According to DFT-PBEsol, In2Ga3As5 in Cm has a volume of 24.8 Å³/atom. At the revPBE level, a (100)-oriented surface of ferroelectric orthorhombic hafnium(IV) oxide (film thickness 7.9 Å) shows an ionisation energy of 6.92 eV. According to rev-vdW-DF2, a sheet of Mo3ReS8 has a calculated electronic band gap of 0.00 eV. At the DFT-PBEsol level, Bi at the Si position in 3C-carborundum in #216 (substituted fraction x = 1/27) (remark: doubtful) shows a total magnetic moment per cell of 0.001 μ_B and a largest atomic spin magnetic moment of 0.000 μ_B. According to DFT-PBEsol, a (110)-oriented surface of tetragonal AgInTe2 (silver indium ditelluride) in #122 (film thickness 4.5 Å) has a CBM depth below vacuum of 3.85 eV. According to DFT-PBE, Au at the Mg position (4-fold site) in hexagonal Mg2Sn3O8 in #186 (substituted fraction x = 1/4) has a total magnetic moment per cell of 0.998 μ_B and a largest atomic spin magnetic moment of 0.461 μ_B. At the DFT-r2SCAN level, scacchite (manganous chloride) (remark: not the ground state; doubtful: it includes the strain energy of another functional's geometry) shows a heat of formation of -1.61 eV/atom. In the lab, it shows a formation enthalpy of -481.3 kJ/mol (298 K). At the DFT-PBEsol level, a neutral Ca vacancy (4-fold site) in Ca2AuN in P21/m (32-atom cell) shows a calculated E_LUMO − E_HOMO of 0.000 eV. At the DFT-PBEsol level, the (11-20) surface of InGaSb2 in P3m1 (4.4 Å film) shows a calculated electronic band gap of 1.27 eV. Experimentally, bulk Ga0.5In0.5Sb (alloy, F-43m) has a band gap of 0.43 eV. According to DFT (LDA), a two-dimensional (2D) nanosheet of BN (boron nitride) has a CBM depth below vacuum of 1.59 eV. At the DFT-PBEsol level, a (11-20)-oriented surface of rhombohedral MgSnN2 (magnesium tin nitride) in #160 (film thickness 3.4 Å) shows a specific surface energy of 1.25 J/m2. According to PBE+D3(BJ), a two-dimensional (2D) nanosheet of monoclinic Bi2O2ClBr in #11 (number of layers: 2) has a cleavage energy Ecl of 0.37 J/m2. At the DFT-PBEsol level, trigonal MgCdO2 in #156 (remark: doubtful: the cell and its end members may not have kept one structure) shows a formation energy referenced to the P63mc phases of CdO and MgO of 41.78 meV atom⁻¹. At the DFT-PBE level, a (111)-oriented surface of face-centered cubic platinum (film thickness 11.5 Å) shows a mean nearest-neighbor separation of 2.796 Å, a geometric slab thickness excluding atomic radii of 9.173 Å and a separation of the closest pair of atoms of 2.790 Å. According to PBE+D3(BJ), Al at the Sn position in zinc-blende SnGe (x_Al = 6.25%) (remark: doubtful) has an average DOS within approximately ±0.4 eV of the Fermi level of 0.121 states/eV per atom. At the revPBE level, the (100) surface of MoFeGa in I4mm (4.3 Å film) (remark: doubtful) shows a calculated electronic band gap of 0.00 eV.